First-principles data

1. ferroelectric lithium metaniobate, Na-for-Nb substitution, chemical potentials referenced to the elemental phases: r²SCAN with HSE06 band edges (remark: not checked against measurements) midgap formation energy 8.64 eV, defect charge state q (EF at midgap) -4 e
2. parallel bilayer of SnS2 on H-MoTe2 with its upper layer shifted 7/12 of the cell's long diagonal from AbA AbC stacking, sites lettered from the bottom, anions in capitals, strained to a common lattice, AbA BcA is at 1/3: r²SCAN+rVV10 (remark: not checked against measurements; rough, as the gap is nearly or fully closed) ΔE relative to AbA BcA stacking 28.98 meV per unit cell, distance from the top atomic plane of the lower layer to the bottom atomic plane of the upper layer 3.437 Å, electrostatic potential offset between vacuum plateaus (top minus bottom) -19.1 mV
3. the reaction Mo(CO)2* → Mo(CO)* + CO* on Mo(110): RPBE//rev-vdW-DF2 (remark: an earlier saddle may be higher; the saddle is mainly another motion than the bond's breaking) Ea from the adsorbed reactant 0.39 eV
4. AlN (wurtzite), Zn content 16.7% and Ti content 16.7% of cation sites, cell relaxed to zero stress, single Al₃₂Zn₈Ti₈N₄₈ SQS, all units switched together via the layered hexagonal phase: DFT (r2SCAN) (remark: the same calculation in r2SCAN+rVV10 missed its lab check; real films switch at far lower fields) intrinsic coercive field for forward switching, from the steepest slope of the energy path 22.1 MV/cm, intrinsic coercive field from the maximum slope of the switching path, backward 21.5 MV/cm
5. ScAl7N8 (Cm), Re on Sc's site, an ordered alloy: hybrid DFT (HSE06) closest rhenium–nitrogen distance, charge state +4 1.81 Å, magnitude of the Re displacement from its lattice site for defect charge +4 0.03 Å, closest rhenium–nitrogen distance, charge state +3 1.84 Å, magnitude of the Re displacement from its lattice site for defect charge +3 0.02 Å, closest rhenium–nitrogen distance, charge state +2 1.90 Å, magnitude of the Re displacement from its lattice site for defect charge +2 0.06 Å
6. an isolated pair of neutral Be and Tc atoms, lowest electronic state found, the interaction energy over the bare nuclei's repulsion: scalar-relativistic r²SCAN (remark: not checked against measurements; r2SCAN's free Tc atom has a configuration that isn't the lowest in CCSD(T)) screening function φ(0.7 Å) 0.0376, screening function φ(0.8 Å) 0.0261, screening function φ(0.9 Å) 0.0177, screening function φ(1 Å) 0.0120, screening function φ(1.1 Å) 0.00809, screening function φ(1.2 Å) 0.00528
7. diamond cubic Si (Fd-3m), B on Si's site next to interstitial Si, charge 0, spin 1/2, about Cs symmetry, nucleus: Si with 4 Si at 2.35 to 2.36 Å, 5.61 Å from the atom with the most spin, mean of 2 alike: hybrid DFT (HSE06) (remark: this charge is never the stable one) atomic spin population (Voronoi partitioning) 0.021 electrons, integrated s spin density inside the atomic PAW sphere 0.003 electrons, site-projected net spin of p character (PAW sphere) 0.006 electrons
8. TiN (titanium(III) nitride) (Fm3̄m), unsupported (111) film with a thickness of 0.61 nm, made, 5-layer slab, Ti-terminated on both sides: DFT (r2SCAN) (remark: magnetic here, unlike the bulk, perhaps spuriously) largest atomic moment, m_max 0.82 μ_B, algebraically smallest magnetic moment on any atom (largest moment defined as positive) -0.17 μ_B, net total of the atom-resolved magnetic moments (5-atom cell) 1.47 μ_B
9. YAG (yttrium aluminium garnet), B-for-Al substitution, Wyckoff position 24d, coordinated by 4 O at an average distance of 1.77 Å: DD-RSH-CAM (remark: this charge state isn't settled) closest boron–oxygen distance, charge state +4 1.32 Å, magnitude of the B displacement from its lattice site for defect charge +4 0.65 Å, closest boron–oxygen distance, charge state +2 1.40 Å, magnitude of the B displacement from its lattice site for defect charge +2 0.42 Å, closest boron–oxygen distance, charge state +1 1.47 Å, magnitude of the B displacement from its lattice site for defect charge +1 0.19 Å
10. amorphous 2:1:1 indium-gallium-zinc oxide, Ga atom (bonded to 4 O; 3.71 Å from the defect) at an O vacancy (charge 0; the missing O was bonded to 3 In and 1 Zn; nearest metals Zn at 1.8 Å, In at 1.9 Å, In at 2.1 Å, In at 2.2 Å and In at 3.6 Å): HSE06 on r²SCAN geometries (remark: such values missed their lab check; a learned potential made the glass; includes a lasting rearrangement of the glass) C_Q (e²qQ/h) of ⁷¹Ga -11.5 MHz
11. a shorted capacitor of polar (Pca21) Hf0.5Zr0.5O2 (001) between TiN(110) electrodes, 8 cation planes thick, ordered alloy, rock-salt TiN strained to fit the film, abrupt single-domain model, polarization counted from cubic fluorite: PBEsol with a finer k-mesh on r²SCAN+rVV10 geometries (remark: the same calculation in HSE06 missed its lab check) Schottky barrier for electrons ΦBn (P away from the contact) 1.64 eV, electron SBH at the interface on the head side of the polarization vector 0.63 eV, hole Schottky barrier height with polarization pointing away from the interface 2.36 eV, p-type SBH (polarization into the interface) 3.38 eV
12. ALD surface step TiH(CH₃)Cl₂* + H* → Ti(CH₃)Cl₂* + H₂* on the Al-terminated γ-TiAl(110) slab: RPBE//rev-vdW-DF2 (remark: the saddle is only one stage's, and another may be higher; DFT didn't follow the whole path) activation energy relative to the separately adsorbed reactants 1.45 eV
13. amorphous Ta2O5 with 4.7 OH per nm², carrying the product of O-H* + Ru(dmbd)(CO)3 → O-Ru(CO)3(dmbd·H)*, H2 adsorbed, cell footprint 1.27 nm²: r²SCAN+rVV10 (remark: not checked against measurements; one patch of a glass that a learned potential made; the precursor's own reaction is doubtful; the slab has a lower form) molecular adsorption energy, E(surface + molecule) − E(surface) − E(molecule) -0.11 eV
14. AlN (P63mc), Ge on Al's site at the prismatic stacking fault on (11-20), with a shift of 1/2[1-101], charge +1: PBEsol on r²SCAN geometries (remark: not checked against measurements) E_seg at the site nearest the fault plane, negative for binding 0.051 eV, E_seg at the most stable site near the fault, negative for binding -0.082 eV
15. amorphous Si3N4 with 4.3 NH2 and 4.3 NH per nm², etch step (*N)3SiF + HF(g) → (*N)2SiF2 + *NH (HF breaking the Si-N back bond), at the Si that starts bonded to F at 1.60, N at 1.73, N at 1.76 and N at 1.78 Å, whose 1.78 Å bond breaks, 1.16 nm² cell: HSE06-D3(BJ)//r²SCAN+rVV10 (remark: r2SCAN+rVV10 missed its lab check on barriers; its edge-sharing tetrahedra may be unusually reactive; one patch of a glass that a learned potential made; one site of one small amorphous model; the surface is metastable, as it has a lower form) intrinsic activation barrier (referenced to the adsorbed reactants) 1.33 eV, barrier height relative to the separated reactants 0.57 eV, reverse barrier height 2.50 eV
16. polar o-Hf₀.₅Zr₀.₅O₂ co-doped on the cation sublattice with Y (12.5%) and W (6.25%), σ = 0, Hf₁₃Zr₁₃Y₄W₂O₆₄ SQS (one configuration), monodomain, direction 1 = longest axis, direction 3 = +P defined from the fluorite structure: hybrid DFT (HSE06) (remark: not checked against measurements) piezoelectric coefficient e33 -1.61 C m⁻², piezoelectric coefficient e31 -2.49 C m⁻², piezoelectric coefficient e32 -1.62 C m⁻², piezoelectric coefficient e15 -0.42 C m⁻², piezoelectric coefficient e24 0.41 C m⁻²
17. a-In-Zn-O (cation ratio In:Zn = 2:1), O atom (bonded to 2 In and 2 Zn; 3.46 Å from the defect) at interstitial H (charge +1; as a hydroxyl; nearest metals In at 2.6 Å, In at 2.6 Å, Zn at 2.7 Å, Zn at 2.8 Å and Zn at 3.0 Å): DFT (r2SCAN) (remark: not checked against measurements; a learned potential made the glass; includes a lasting rearrangement of the glass; without the cell's charged background, about 0.2 eV higher per unit of positive charge; with the core hole its sign may differ) initial-state O 1s core-level binding energy shift relative to the O average in the defect-free film -0.09 eV, initial-state ΔBE(O 1s) vs. the same atom without the defect 0.08 eV
18. N-decorated O vacancy near the interface of amorphous Al₂O₃ on amorphous InGaZnO₄, at a depth of 0.2 Å in amorphous InGaZnO₄ from interface 1: TASK (remark: one site in one model; a metastable level in HSE06; the glass itself may hold the carrier; includes a wider rearrangement of the stack; the same calculation in HSE06 missed its lab check) Et − Ev (+4/+3), a-InGaZnO₄ 0.95 eV
19. one Xe atom on free-standing graphene with a ten-atom hole (two fused rings) whose 8 rim atoms each carry one H: transition-state theory on HSE06-D3(BJ) on r²SCAN+rVV10 geometries (remark: not checked against measurements; rough, by a factor of ten or more; no tunnelling) per-pore rate of crossing the membrane barrier as log₁₀(r/s⁻¹), from the free gas at 25 °C and 1 bar -7.9, per-pore rate of crossing the membrane barrier as log₁₀(r/s⁻¹), from the free gas at 400 °C and 1 bar -0.1
20. one Al atom on free-standing monolayer 1H-WS2 with one S vacancy in the upper face: rev-vdW-DF2 on r²SCAN+rVV10 geometries (remark: not checked against measurements; assumes that the spin changes freely) top-to-bottom penetration barrier (Eb) from the as-landed adsorbed state 4.88 eV, penetration barrier from below, relative to the landing site 4.49 eV
21. thermal atomic layer deposition of CoAl on the Al/Co-terminated CoAl(110) surface with Co(iPr-DAD)2 followed by AlI₃ and then H₂, doses: 10 Pa for 2 s then 100 Pa for 10 s then 100 Pa for 10 s, with 5 s purges, iPr-dad: 1,4-diisopropyl-1,4-diazabutadiene: a mean-field microkinetic model on optB88-vdW//rev-vdW-DF2 (worse than guessing on published processes) (remark: this model missed its lab check; the model has no sink for the precursor's carbon, so any that stays limits growth) ALD window lower temperature limit, 50–400 °C scan 400 °C
22. amorphous SiOCN containing 11 atomic percent hydrogen (modeled as Si₄₀O₄₀N₁₈C₁₀H₁₄), reaction Si-N + NH3 → Si-NH2 + H-N of one molecule with one Si-N bond, one representative 1.77 Å bond, attacked Si coordinated by 1 O and 3 N, leaving N by 3 Si at 119° and 122° to that bond: r²SCAN+rVV10 (remark: not checked against measurements; the glass is a bond-switching model) encounter complex energy relative to the infinitely separated molecule and glass -0.52 eV
23. PtPb (P6₃/mmc), crystal structure from r2SCAN: PBEsol + Boltzmann transport with a constant mean free path (remark: not checked against measurements) transverse ordinary magnetoresistance Δρ/ρ0 (three-axis mean, B × mean free path = 100 T·nm) 0.86 %, transverse ordinary magnetoresistance Δρ/ρ0 (three-axis mean, B × mean free path = 1000 T·nm) 28 %, orbital LMR at B × MFP = 100 T nm (mean of three axes) 0.50 %, orbital LMR at B × MFP = 1000 T nm (mean of three axes) 15 %
24. HfSiO₄ (hafnium(IV) silicate) (I4₁/amd), Hf vacancy, net magnetization 0 μB (q = 0), 1 μB (q = -1): DFT (r2SCAN) (remark: one charge is never the lowest (negative U); such energies were too low in their lab check) vertical optical emission energy, conduction band to defect, charge 0 before capture 1.06 eV, vertical optical ionization energy, hole to the valence band, initial charge state 0 4.93 eV